Crystal & System & Theory & Remark & Desorption energy [eV] \\
\hline
otherwise hydrogen-covered InN(0001) surface & reaction C2H5* → C2H5(g) (desorption of a radical) at a surface In atom, H on three top atoms in four, a neighbouring In bears H, 1.30 nm² cell & rev-vdW-DF2//r2SCAN+rVV10 & not checked against measurements & 2.06 \\